Computed values

With rVV10, we obtain for PdSeS [Pca21] (+1.5% biaxial strain in the (001) plane, other dimensions held) an E(ε) − E(0) of 3.790 meV/atom and a mean in-plane normal stress in the tension-positive convention of 1.828 GPa. With GFN1-xTB (tight binding), we obtain for Al4AsP3 [P-43m] (+1.5% biaxial strain in the (111) plane) an E(ε) − E(0) of 4.186 meV/atom and a mean in-plane normal stress in the tension-positive convention of 2.007 GPa. With LDA, we obtain for GeO2 (germanium dioxide) [I-4m2, no. 119] (-1% biaxial strain parallel to (100)) an E(ε) − E(0) of 0.448 meV/atom and a mean in-plane normal stress in the tension-positive convention of -0.397 GPa. With PET-OMat-S (machine-learned potential), we obtain for TaNbCN [Pmm2, no. 25] (+1.2% biaxial strain parallel to (010)) an E(ε) − E(0) of 6.741 meV/atom and a mean in-plane normal stress in the tension-positive convention of 7.809 GPa. Calculations on GeSnBr2I2 [R3m, no. 160] (+2.4% uniaxial deformation along [1-100]) with rev-vdW-DF2 yield an E(ε) − E(0) of 1.592 meV/atom and a tension-positive uniaxial stress of 0.628 GPa. With MACE-MPA-0 (machine-learned potential), we obtain for TiNiGeSi [Pm, no. 6] (+1.6% biaxial strain parallel to (001)) an E(ε) − E(0) of 3.382 meV/atom and a mean in-plane normal stress in the tension-positive convention of 2.321 GPa. Calculations on a sheet of ZrTe2 (+0.75% biaxial strain in its plane) with PET-OMAD-S (machine-learned potential) yield an E(ε) − E(0) of 0.650 meV/atom and an avg. in-plane σ_2D (tension > 0) of 0.327 N/m. With MACE-MPA-0 (machine-learned potential), we obtain for zircon-type scandium phosphate [I4_1/amd, no. 141] (+2% biaxial strain parallel to (001)) an E(ε) − E(0) of 4.770 meV/atom and a mean in-plane normal stress in the tension-positive convention of 3.336 GPa. With PBE, we obtain for InAlO3 (indium aluminum oxide) [R3c, no. 161] (+0.5% biaxial strain parallel to (0001)) an E(ε) − E(0) of 0.616 meV/atom and a mean in-plane normal stress in the tension-positive convention of 2.158 GPa. With PBEsol, we obtain for LiZnP (lithium zinc phosphide) [F-43m, no. 216] (+1% uniaxial deformation along [001]) an E(ε) − E(0) of 0.381 meV/atom. With PET-OMat-S (machine-learned potential), we obtain for Cu2AlGaO4 (copper aluminum gallium oxide) [Imm2, no. 44] ((001)-plane biaxial strain: +1%, cell clamped out of plane) an E(ε) − E(0) of 3.033 meV/atom and a mean in-plane normal stress in the tension-positive convention of 4.321 GPa. Calculations on a two-dimensional structure of WMo2S4TeSe (biaxial strain ε_∥ = -3%) with Stillinger-Weber (force field) yield an E(ε) − E(0) of 22.98 meV/atom and an avg. in-plane σ_2D (tension > 0) of -4.381 N/m.